Within DFT (PBEsol), Zr$_{6}$CN$_{5}$ (No. 162) is found to have a K$_{0}$ of 258 GPa.
Within MACE-MPA-0 (machine-learned potential), V4Fe5CoAl2 (I4/mmm) is found to have a K$_{0}$ of 162 GPa.
Sc$_{2}$GeSe$_{4}$ (No. 166) was studied in PET-OMat-S+D3(BJ) (machine-learned potential), where its K$_{0}$ equals 33 GPa.
InAl3N4 (Pm) was studied in DFT (PBEsol), where its K$_{0}$ equals 182 GPa.
Th$_{4}$N$_{4}$Br$_{3}$Cl (No. 107) was studied in DFT (PBEsol), where its K$_{0}$ equals 69 GPa.
MgLaSn (P4/nmm) was studied in MACE-MPA-0 (machine-learned potential), where its K$_{0}$ equals 51 GPa.
Si3GeS8 (I-42m) was studied in rVV10, where its K$_{0}$ equals 36 GPa.
Within SevenNet-l3i5 (machine-learned potential), LaPdBi$_{2}$ (No. 129) is found to have a K$_{0}$ of 54 GPa.
Within DFT (PBEsol), ordered Sn$_{0.125}$Si$_{0.875}$ (No. 25) is found to have a K$_{0}$ of 84 GPa.
Within DFT (PBEsol), Be$_{2}$ZnCdSe$_{4}$ (No. 6) is found to have a K$_{0}$ of 66 GPa.
Within DFT (PBEsol), SrAg$_{2}$Y (No. 225) is found to have a K$_{0}$ of 53 GPa.
Within PET-OMat-S (machine-learned potential), Ca2Cu2In (Immm) is found to have a K$_{0}$ of 47 GPa.
Within DFT (LDA), monoclinic Bi2STeSe (P2/m) is found to have a K$_{0}$ of 41 GPa.
Ni$_{3}$RhAl$_{6}$ (No. 38) was studied in DFT (PBEsol), where its K$_{0}$ equals 156 GPa.
Within MACE-MPA-0 (machine-learned potential), Ce2Fe3CoP4 (C222) is found to have a K$_{0}$ of 131 GPa.
LiCu$_{2}$Si (No. 225) (pressure: 10 GPa) was studied in PET-OMAD-S (machine-learned potential), where its K$_{0}$ equals 153 GPa.
Rb$_{2}$AuAs (No. 63) was studied in hybrid DFT (HSE06), where its K$_{0}$ equals 18 GPa.
NaLuTe$_{2}$ (No. 166) was studied in PET-OMat-S (machine-learned potential), where its K$_{0}$ equals 30 GPa.
Within PET-OMat-S (machine-learned potential), ordered Sn$_{0.25}$Ge$_{0.375}$Si$_{0.375}$ (No. 8) is found to have a K$_{0}$ of 58 GPa.
Within DFT (PBEsol), Pt$_{2}$RhAuZn$_{2}$ (No. 139) is found to have a K$_{0}$ of 208 GPa.
Within MACE-MPA-0 (machine-learned potential), Sc$_{4}$GeO$_{8}$ (No. 12) is found to have a K$_{0}$ of 116 GPa.
Hg$_{3}$S$_{2}$Se (No. 44) was studied in PET-MAD-S 1.6 (machine-learned potential), where its K$_{0}$ equals 51 GPa.
Within PET-MAD-S 1.6 (machine-learned potential), Mg$_{3}$Ga$_{2}$O$_{6}$ (No. 160) is found to have a K$_{0}$ of 157 GPa.
Within DFT (PBEsol), Pd$_{4}$Cu$_{3}$ (No. 146) is found to have a K$_{0}$ of 188 GPa.
RbKTl$_{2}$Cu$_{4}$Te$_{4}$ (No. 12) was studied in DFT (PBEsol), where its K$_{0}$ equals 36 GPa.
Lu$_{6}$N$_{3}$S$_{2}$O (No. 12) was studied in SevenNet-l3i5 (machine-learned potential), where its K$_{0}$ equals 141 GPa.
L10 VPt was studied in PET-OMAD-S (machine-learned potential), where its K$_{0}$ equals 254 GPa.
Experiment gives SiO2 (amorphous, fused silica) a bulk modulus of 37 GPa (approximate value). Within PET-OMAD-S (machine-learned potential), pyrite-type SiO$_{2}$ is found to have a K$_{0}$ of 330 GPa.
CaCuPN (No. 129) was studied in hybrid DFT (HSE06), where its K$_{0}$ equals 105 GPa.
triclinic Li2Ga2SeSTe2 (P1) was studied in PET-OMAD-S+D3(BJ) (machine-learned potential), where its K$_{0}$ equals 38 GPa.
Within hybrid DFT (HSE06), NaInZrF$_{6}$ (No. 149) is found to have a K$_{0}$ of 20 GPa.
Within DFT (PBEsol), Cu3Au-type ZrPt$_{3}$ is found to have a K$_{0}$ of 252 GPa.